DFT results

At the DFT-HSE06 level, CdF<sub>6</sub>HgSr (Imm2) shows a theoretical E<sub>g</sub> (direct) of 4.59 eV.
At the PBE+U level, Cl<sub>3</sub>Fe (R-3) shows a theoretical E<sub>g</sub> (direct) of 1.90 eV.
According to HSE06+D3, IrO<sub>2</sub>Tl (R-3m) has a theoretical E<sub>g</sub> (direct) of 1.04 eV, a mass density of 13.30 g/cc and an energy relative to competing phases of 79 meV/atom.
At the DFT-HSE06 level, Al<sub>3</sub>LuSe<sub>6</sub> (P-31m) shows a theoretical E<sub>g</sub> (direct) of 1.82 eV.
According to DFT-HSE06, F<sub>2</sub>RaSSr (P4/nmm) has a theoretical E<sub>g</sub> (direct) of 4.41 eV.
According to r2SCAN+U, Cl<sub>2</sub>FFe (C2) has a theoretical E<sub>g</sub> (direct) of 1.51 eV.
At the DFT-HSE06 level, AsF5 (I4/m) shows a theoretical E<sub>g</sub> (direct) of 6.95 eV.
According to DFT-HSE06, NiPdPt<sub>2</sub>S<sub>4</sub> (Cmmm) has a theoretical E<sub>g</sub> (direct) of 1.23 eV.